Calculations on ferruccite (NaBF4) (Cmcm) with PBE yield a mean electron mass of 0.64 electron masses.